DFT results

Rh2As (Fm-3m)
functional: r²SCAN
compression modulus: 211 GPa

Sc$_5$As$_4$Te (Immm, No. 71)
functional: r²SCAN
compression modulus: 86 GPa

Cs$_2$CdZnSc$_2$Se$_3$S$_3$ (Amm2, No. 38)
functional: r²SCAN
compression modulus: 31 GPa

copper nickel aluminum sulfide Cu$_4$NiAl$_3$S$_8$ (P-4, No. 81)
functional: r²SCAN
compression modulus: 88 GPa